{"formula": "Si(100)-(2×1) with the dangling bond of each dimer atom saturated by H", "case": "band of the scissor of CH2 bonded to two C (mixed with the antisymmetric deformation of CH3 bonded to C; one mode per cell) at the reacting site after the step Si-H* + Si(nPr)Cl3 → Si-Si(nPr)Cl2* + HCl, 1.2 nm² cell", "xc": "GGA-PBEsol", "remark": "the product may have lower forms", "harmonic wavenumber [cm-1]": 1404}